Simulation summary

HSE06 hybrid DFT gives ordered Cd0.25Hg0.25Zn0.5Se (No. 160) a calculated smallest direct gap of 1.004 eV and a hole mass (harmonic mean over directions) of 0.259 m_e.
DFT (PBEsol) gives AlRbBr5Cl (No. 1) a shear modulus (Hill average) of 2.54 GPa, a Young's modulus (Hill average) of 6.57 GPa, a highest zone-centre vibration of the computed cell of 474.0 cm⁻¹, an energy of mixing from RbAlBr6 and RbAlCl6 in the P1 structure of -20.57 meV/atom, a Poisson's ratio (Hill average) of 0.293 and a longitudinal speed of sound in a polycrystal of 1.685 km/s.
HSE06 hybrid DFT predicts that C15 V2Ta has a calculated band gap of 0.00 eV. Measurements on it find a band gap of 0 eV (C-15, a metal, no gap).
SevenNet-0 (machine-learned potential) gives Ba4As2HBr (No. 166) (ε_biax = -1.5% in the (0001) plane) (remark: doubtful: it relaxed to a cell whose proportions differ from the given one's by over 8%) an energy relative to the unstrained cell of 2.051 meV/atom and a mean in-plane stress, positive in tension of -0.622 GPa.
HSE06 hybrid DFT gives CsRbBr2F2 (I4mm) (at 1 GPa) a calculated smallest direct gap of 3.912 eV.
r2SCAN meta-GGA predicts that NiAlP (No. 194) has a density of states within about 0.2 eV of the Fermi level of 0.422 states/eV per atom.
DFT (PBEsol) gives Co2MoNb (No. 65) a Poisson's ratio (Hill average) of 0.353, a longitudinal speed of sound in a polycrystal of 6.081 km/s, a transverse speed of sound in a polycrystal of 2.902 km/s and an elastic Debye temperature of 413.2 K.
SevenNet-0 (machine-learned potential) predicts that AcRbS2 (No. 194) has a shear modulus (Hill average) of 16.14 GPa, a Young's modulus (Hill average) of 39.72 GPa, an elastic constant C11 of 55.60 GPa, an elastic constant C12 of 15.99 GPa, an elastic constant C13 of 10.53 GPa and an elastic constant C33 of 39.84 GPa.
DFT (PBEsol) predicts that LaYInAl (F-43m) has an elastic constant C44 of 53.51 GPa and a Poisson's ratio (Hill average) of 0.290.
r2SCAN+D3(BJ) gives PN2F5 (P1) (at 3 GPa) (remark: doubtful; without LO-TO splitting) a top optical phonon of 2422 cm⁻¹.
rVV10 predicts that SnTiCu2O6 (No. 25) (remark: not the ground state) has a density of states within about 0.2 eV of the Fermi level of 0.134 states/eV per atom, a spin polarisation near the Fermi level of -29.63 % and a largest spin moment on one atom of 0.597 μB.
DFT (PBEsol) predicts that MgIn2HfO6 (R3) (-4.5% uniaxial strain along [11-20]) has a volume of 11.9 Å³ per atom.
HSE06 hybrid DFT gives Zn4ScCa (No. 216) a density of states within about 0.2 eV of the Fermi level of 0.347 states/eV per atom.
r2SCAN+rVV10 gives GaZnAu4Sc2 (No. 123) (remark: doubtful: it includes the strain energy of another functional's geometry) an energy of formation of -0.65 eV per atom.
HSE06 hybrid DFT predicts that Ga5InNP4As (No. 146) has a calculated band gap of 0.99 eV.
DFT-LDA gives Sr2Ba4Te3S3 (No. 8) (remark: doubtful: it includes the strain energy of another functional's geometry) an energy of mixing from Ba2SrS3 and Ba2SrTe3 in the P-3m1 structure of 58.57 meV/atom.
HSE06 hybrid DFT gives Al3CuIr (No. 107) a volume of 14.0 Å³ per atom.
DFT (PBEsol) gives ordered CuFeTe1.5S0.5 (No. 5) (remark: not the ground state; doubtful: the cells may differ in a second way, such as a distortion that only some of them made, so their differences needn't come from the stated change) a lowest optical phonon at the zone centre (negative if imaginary) of 46.11 cm⁻¹.
r2SCAN+SOC gives RuIr3 (I4/mmm) an energy of formation of -0.04 eV per atom.
HSE06 hybrid DFT gives ZnKNaS2 (No. 156) a calculated band gap of 1.30 eV.
HSE06 hybrid DFT gives FeZr2Ge (No. 11) (remark: doubtful: it relaxed to a cell whose proportions differ from the given one's by over 8%) a density of states within about 0.2 eV of the Fermi level of 0.240 states/eV per atom.
DFT (PBEsol) predicts that Ta2CN (No. 156) (ε_biax = -3% in the (0001) plane) has a volume of 12.8 Å³ per atom.
HSEsol predicts that TaTi2W3C3 (P3m1) has a calculated band gap of 0.00 eV.
HSE06 hybrid DFT predicts that SrRa3Se4 (No. 65) has a calculated smallest direct gap of 3.012 eV.